With rev-vdW-DF2//r²SCAN+rVV10, we obtain for the reaction C5H15N2Si* + H* → CH4 + C4H12N2Si* at a full inhibitor layer of tris(dimethylamino)(methyl)silane (bound by SiMe(NMe2)3 + H* → SiC5H15N2* + C2H7N; 1.4 per nm²) on OH-terminated amorphous SiO2 (4.1 OH nm⁻²) (A = 1.45 nm² per cell) (remark: r2SCAN+rVV10 missed its lab check on layers' densities and losses; one patch of a glass that a learned potential made; the saddle may be that of another motion; the slab has a lower form) an activation barrier of 2.59 eV.
Calculations on the reaction Ge2H6(g) + H* → GeH3* + GeH4(g) (exchange with a surface group; the molecule's Ge atom gives one of its own H atoms to the leaving group, and takes the surface's) at a surface Si atom on H-terminated Si(111) (A = 1.15 nm² per surface cell) with HSE06-D3(BJ)//r²SCAN+rVV10 (remark: not checked against measurements; the saddle covers only part of the step) yield an activation barrier (from the adsorbed state) of 1.55 eV, a transition-state energy (relative to the separated reactants) of 1.19 eV, a reverse barrier (from the adsorbed products) of 1.73 eV and an overall barrier (largest rise from any state to a later one, desorption included) of 1.55 eV.